Calculated properties

Calculations on L10 CuNi in P4/mmm with LAK (remark: doubtful: it includes the strain energy of another functional's geometry) yield a ΔE_mix vs. Fm-3m Ni and Fm-3m Cu of 126.3 meV per atom.